[DFT-r2SCAN] IrLaNP (P4/nmm): Ir-site Vzz = -23.6 ×10²¹ V/m², Ir quadrupolar asymmetry parameter ηQ = 0.00
[r²SCAN + spin-orbit coupling] Pt₃Rh₂V₃ (Immm): magnetocrystalline anisotropy constant = 1.09 MJ/m³, magnetic anisotropy energy (MAE) = 0.26 meV per magnetic atom
[DFT-r2SCAN] melt-quenched amorphous tungsten-aluminum-hafnium-boron (37 at.% W, 24 at.% Al, 18 at.% Hf and 21 at.% B) (remark: a learned potential made the glass; the density missed its lab check): mean coordination by solid-angle shells = 11.673, mean bond length by solid-angle shells = 2.747 Å
[DFT-r2SCAN] AlSnIrO6 (P-31c), 193Ir Mössbauer spectrum: Ir Mössbauer ΔEQ = 1.96 mm/s, Ir-site Vzz = 12.7 ×10²¹ V/m², Ir quadrupolar asymmetry parameter ηQ = 0.00
[DFT-r2SCAN] AuNi₂Pt₆ (C2/m): Ni quadrupolar asymmetry parameter ηQ = 0.07, Au-site Vzz = -10.9 ×10²¹ V/m², Au quadrupolar asymmetry parameter ηQ = 0.82
[DFT-r2SCAN] H₂K₃O₆Os (P2₁/m): Os-site Vzz = -12.3 ×10²¹ V/m², Os quadrupolar asymmetry parameter ηQ = 0.64, Os quadrupolar coupling magnitude = 256 MHz, frequency of the uppermost Os NQR line = 136 MHz
[r²SCAN+U] F₆InMnV (C2): u_rms(Mn) along a at 298 K = 0.126 Å, r.m.s. amplitude of vibration of manganese parallel to the b axis at 298 K = 0.124 Å, √⟨u_c²⟩ of Mn at 298 K = 0.184 Å, u_rms(In) along a at 298 K = 0.195 Å, r.m.s. amplitude of vibration of indium parallel to the b axis at 298 K = 0.184 Å, √⟨u_c²⟩ of In at 298 K = 0.187 Å
[DFT-r2SCAN] Cu₂Mg₃Sc₂ (Cmmm), V_Sc[0] defect, Sc-rich (remark: ends as Mg on Sc's site beside a vacancy of Mg): Δμ_tot = 0.0 μ_B
[DFT-r2SCAN] Ag₂AuBa (R3m): Au quadrupolar coupling magnitude = 301 MHz, frequency of the uppermost Au NQR line = 150 MHz
[DFT-r2SCAN] Hf₂PtZr (P4/mmm): Hf-site Vzz = 7.16 ×10²¹ V/m², Hf quadrupolar coupling magnitude = 584 MHz, frequency of the uppermost Hf NQR line = 125 MHz
[DFT-r2SCAN] CuO₁₂P₂Rb₂V₂ (P2₁/c), absolute temperature 300 K: lattice thermal conductivity κL of an individual 100 nm crystallite along the a axis = 0.79 W/(m K)
[r²SCAN + spin-orbit coupling] Ti3Co4In (R-3m): magnetocrystalline anisotropy constant = -0.10 MJ/m³, magnetic anisotropy energy (MAE) = -0.018 meV per magnetic atom